Calculated properties

tetragonal BaAuGe3 in I4mm, No. 107 / GGA-PBEsol (remark: without LO-TO splitting) / highest phonon wavenumber at q = 0 (without LO–TO splitting) 202 cm-1
Cu2CdSnSSe3 in Cm, +3% uniaxial strain along [010] / GGA-PBEsol (remark: without LO-TO splitting) / highest phonon wavenumber at q = 0 (without LO–TO splitting) 305 cm-1
trigonal Ga6Se5S in P3m1, No. 156, uniaxial strain ε = +2.4% along [1-100] / r2SCAN+D3(BJ) (remark: without LO-TO splitting) / highest phonon wavenumber at q = 0 (without LO–TO splitting) 325 cm-1
Ba2Zn2SiAl in P-6m2 / PET-MAD-S 1.6 (machine-learned potential) (remark: without LO-TO splitting) / highest phonon wavenumber at q = 0 (without LO–TO splitting) 241 cm-1
hexagonal InSn in P6_3/mmc, No. 194 / r²SCAN (remark: without LO-TO splitting) / highest phonon wavenumber at q = 0 (without LO–TO splitting) 123 cm-1
tetragonal Sc2HfN3 in I4/mmm, No. 139 / HSE (remark: without LO-TO splitting) / highest phonon wavenumber at q = 0 (without LO–TO splitting) 597 cm-1
V4AuAlC2 in P-6m2 / GGA-PBEsol (remark: without LO-TO splitting) / highest phonon wavenumber at q = 0 (without LO–TO splitting) 728 cm-1
Cu2InGaS4 in I-4, +0.75% uniaxial strain along [110] / r²SCAN (remark: without LO-TO splitting) / highest phonon wavenumber at q = 0 (without LO–TO splitting) 340 cm-1
Mn2CoGa in F-43m, +1.2% biaxial strain in the (001) plane / SevenNet-l3i5 (machine-learned potential) (remark: without LO-TO splitting) / highest phonon wavenumber at q = 0 (without LO–TO splitting) 215 cm-1
orthorhombic CaScCuTe3 in Cmcm, No. 63 / GGA-PBEsol (remark: without LO-TO splitting) / highest phonon wavenumber at q = 0 (without LO–TO splitting) 231 cm-1
chalcopyrite CuAlTe2, biaxial ε_∥ = -1.5%, (100) plane / r²SCAN (remark: without LO-TO splitting) / highest phonon wavenumber at q = 0 (without LO–TO splitting) 322 cm-1
LaBiAl2O6 in Imm2 / r²SCAN (remark: without LO-TO splitting) / highest phonon wavenumber at q = 0 (without LO–TO splitting) 763 cm-1
tetragonal ZrZnGa2 in P4/mmm, No. 123, under 1.5 GPa / SG4 (remark: without LO-TO splitting) / highest phonon wavenumber at q = 0 (without LO–TO splitting) 251 cm-1
trigonal CaSn2Te3 in P-3m1, No. 164 / r²SCAN (remark: without LO-TO splitting) / highest phonon wavenumber at q = 0 (without LO–TO splitting) 185 cm-1
ZrTe2 in R-3m, -0.5% biaxial strain in the (0001) plane / rVV10 (remark: without LO-TO splitting) / highest phonon wavenumber at q = 0 (without LO–TO splitting) 202 cm-1
tetragonal CdPbSe2 in P4/mmm, No. 123 / vdW-DF2 (remark: without LO-TO splitting) / highest phonon wavenumber at q = 0 (without LO–TO splitting) 112 cm-1